At the PBEsol level, tetragonal S2 Sb2 Te1 in No. 139 (at 2 GPa) shows a lattice parameter a of 4.420 Å, a c of 12.19 Å, a theoretical density of 6.070 g/cc, an average nearest-neighbour interatomic distance of 2.808 Å, a minimum first-shell distance around Sb of 2.629 Å and a maximum first-shell Sb–neighbour separation r_max of 2.629 Å.